Calculated properties

DFT-PBEsol gives tetragonal BaCaPt2N2 (P-4m2) (remark: doubtful: two programs disagree under PBEsol) a Drude plasma frequency for light polarized along c of 0.680 eV and a c-axis resistivity–mean free path product of 559.1 10⁻¹⁶ Ω m².

DFT-r2SCAN gives rhombohedral Lu2TeS (R-3m) (remark: doubtful) a Drude plasma frequency for light polarized along c of 1.260 eV and a c-axis resistivity–mean free path product of 125.4 10⁻¹⁶ Ω m².

DFT-r2SCAN predicts that tetragonal HfZr2Cu (P4/mmm) (remark: doubtful) has a Drude plasma frequency for light polarized along c of 2.806 eV, a ρ0λ averaged over transport directions of 19.09 10⁻¹⁶ Ω m² and a c-axis resistivity–mean free path product of 28.71 10⁻¹⁶ Ω m².

DFT-r2SCAN predicts that rhombohedral Ti2PdN (R-3m) (remark: doubtful) has a Drude plasma frequency for light polarized along c of 2.556 eV and a c-axis resistivity–mean free path product of 28.70 10⁻¹⁶ Ω m².

DFT-PBEsol predicts that Pd3Ag (I4/mmm) (remark: doubtful) has a Drude plasma frequency for light polarized along c of 4.207 eV.

DFT-PBEsol predicts that tetragonal NbCu (P4/mmm) has a Drude plasma frequency for light polarized along c of 5.454 eV, a ρ0λ averaged over transport directions of 5.707 10⁻¹⁶ Ω m², an in-plane ρλ product of 4.571 10⁻¹⁶ Ω m², a c-axis resistivity–mean free path product of 11.35 10⁻¹⁶ Ω m², an isotropic Poisson ratio (VRH) of 0.350 and a polycrystalline longitudinal sound velocity of 5.405 km s⁻¹.

DFT-r2SCAN gives rhombohedral BaPdAlGa (R3m) (cell parameters taken from BaPdZnGa) (remark: doubtful) a Drude plasma frequency for light polarized along c of 3.009 eV and a c-axis resistivity–mean free path product of 17.34 10⁻¹⁶ Ω m².

DFT-r2SCAN gives tetragonal Sc2ZrGa (P4/mmm) (remark: doubtful) a Drude plasma frequency for light polarized along c of 2.672 eV.

MS2 gives RhB (P-6m2) (remark: doubtful) a Drude plasma frequency for light polarized along c of 2.674 eV.

DFT-PBEsol predicts that trigonal SrLaAg2Sb2 (P-3m1) (remark: doubtful) has a Drude plasma frequency for light polarized along c of 1.586 eV and a c-axis resistivity–mean free path product of 70.66 10⁻¹⁶ Ω m².

DFT-PBEsol gives BaMgIn3 (I4mm) (remark: doubtful) a Drude plasma frequency for light polarized along c of 2.941 eV.

DFT-PBEsol predicts that tetragonal Ba2Sn (I4/mmm) (remark: doubtful) has a Drude plasma frequency for light polarized along c of 2.287 eV.

DFT-r2SCAN gives ScHf2Pt3 (P4/mmm) (remark: doubtful) a Drude plasma frequency for light polarized along c of 4.532 eV.

DFT-PBEsol predicts that hexagonal ScTi (P-6m2) (superlattice with 1/1 periodicity) has a Drude plasma frequency for light polarized along c of 3.472 eV, a ρ0λ averaged over transport directions of 10.83 10⁻¹⁶ Ω m², an in-plane ρλ product of 11.43 10⁻¹⁶ Ω m², a c-axis resistivity–mean free path product of 9.804 10⁻¹⁶ Ω m², an isotropic Poisson ratio (VRH) of 0.254 and a polycrystalline longitudinal sound velocity of 6.110 km s⁻¹.

DFT-r2SCAN gives tetragonal IrAu2 (I4/mmm) a Drude plasma frequency for light polarized along c of 5.158 eV, a ρ0λ averaged over transport directions of 8.704 10⁻¹⁶ Ω m², an in-plane ρλ product of 7.542 10⁻¹⁶ Ω m² and a c-axis resistivity–mean free path product of 12.58 10⁻¹⁶ Ω m².

DFT-PBEsol gives tetragonal W2NbRu2Cu (P4mm) (cell parameters taken from Ta2NbRu2Cu) (remark: doubtful) a Drude plasma frequency for light polarized along c of 2.225 eV and a c-axis resistivity–mean free path product of 27.53 10⁻¹⁶ Ω m².

DFT-r2SCAN predicts that MgYGaGe2 (P3m1) (remark: doubtful) has a Drude plasma frequency for light polarized along c of 1.545 eV.

DFT-r2SCAN predicts that Ca2YMg3 (P4/mmm) (remark: doubtful) has a Drude plasma frequency for light polarized along c of 3.978 eV.

DFT-r2SCAN predicts that tetragonal CaYSb (P4/nmm) (cell parameters taken from CaScSb) (remark: doubtful) has a Drude plasma frequency for light polarized along c of 1.389 eV and a c-axis resistivity–mean free path product of 74.87 10⁻¹⁶ Ω m².

DFT-PBEsol predicts that tetragonal Ru3AgCu2 (P4/mmm) (remark: doubtful) has a Drude plasma frequency for light polarized along c of 3.934 eV.

DFT-r2SCAN predicts that trigonal BaCaCu2Ag2 (P-3m1) (remark: doubtful) has a Drude plasma frequency for light polarized along c of 2.842 eV and a c-axis resistivity–mean free path product of 34.42 10⁻¹⁶ Ω m².

DFT-PBEsol predicts that rhombohedral BaSrPtGe (R3m) (remark: doubtful: two programs disagree under PBEsol) has a Drude plasma frequency for light polarized along c of 0.439 eV and a c-axis resistivity–mean free path product of 369.7 10⁻¹⁶ Ω m².

DFT-PBEsol predicts that tetragonal Pt2RhCu3 (P4/mmm) has a Drude plasma frequency for light polarized along c of 4.836 eV, a ρ0λ averaged over transport directions of 6.774 10⁻¹⁶ Ω m², an in-plane ρλ product of 5.645 10⁻¹⁶ Ω m², a c-axis resistivity–mean free path product of 11.29 10⁻¹⁶ Ω m², an isotropic Poisson ratio (VRH) of 0.361 and a polycrystalline longitudinal sound velocity of 4.650 km s⁻¹.

DFT-PBEsol gives tetragonal LaCo2GeP (I4mm) a Drude plasma frequency for light polarized along c of 4.791 eV, a ρ0λ averaged over transport directions of 14.18 10⁻¹⁶ Ω m², an in-plane ρλ product of 18.33 10⁻¹⁶ Ω m², a c-axis resistivity–mean free path product of 9.755 10⁻¹⁶ Ω m², an isotropic Poisson ratio (VRH) of 0.262 and a polycrystalline longitudinal sound velocity of 5.361 km s⁻¹.

DFT (LDA) gives rhombohedral BaIr (R-3m) (remark: doubtful) a Drude plasma frequency for light polarized along c of 2.223 eV.

DFT-r2SCAN gives tetragonal NbCu2Pt (P4/mmm) (remark: doubtful) a Drude plasma frequency for light polarized along c of 4.778 eV and a c-axis resistivity–mean free path product of 8.170 10⁻¹⁶ Ω m².

DFT-r2SCAN predicts that rhombohedral BaAu2Ga (R-3m) (remark: doubtful) has a Drude plasma frequency for light polarized along c of 2.122 eV and a c-axis resistivity–mean free path product of 68.66 10⁻¹⁶ Ω m².

DFT-r2SCAN predicts that tetragonal WPtRu (P4/nmm) (remark: doubtful) has a Drude plasma frequency for light polarized along c of 2.914 eV.

DFT-r2SCAN predicts that tetragonal TaHfW3 (I4mm) (cell parameters taken from TaNbW3) (remark: doubtful) has a Drude plasma frequency for light polarized along c of 5.498 eV.

DFT-PBEsol predicts that BaRhIrAl2 (I-4m2) (remark: doubtful) has a Drude plasma frequency for light polarized along c of 2.556 eV and a c-axis resistivity–mean free path product of 36.42 10⁻¹⁶ Ω m².

DFT-PBEsol predicts that orthorhombic Hf2PtAu (Cmmm) (remark: doubtful: it relaxed to a cell whose proportions differ from the given one's by over 8%) has a Drude plasma frequency for light polarized along c of 6.091 eV, a ρ0λ averaged over transport directions of 7.868 10⁻¹⁶ Ω m², an in-plane ρλ product of 8.486 10⁻¹⁶ Ω m², a c-axis resistivity–mean free path product of 6.867 10⁻¹⁶ Ω m², an isotropic Poisson ratio (VRH) of 0.432 and a polycrystalline longitudinal sound velocity of 3.535 km s⁻¹.

DFT-PBEsol predicts that tetragonal La3CaMg2 (P4/mmm) (remark: doubtful) has a Drude plasma frequency for light polarized along c of 1.194 eV.